MoOCl3 on the (321) surface of molybdenum
functional: rev-vdW-DF2
remark: this method missed its lab check on binding energies; some starts fell apart, so it may be short-lived
harmonic-oscillator adsorption free energy at 10 Pa, 200 °C: -4.92 eV
harmonic-oscillator adsorption free energy at 10 Pa, 300 °C: -4.61 eV
harmonic-oscillator adsorption free energy at 10 Pa, 400 °C: -4.30 eV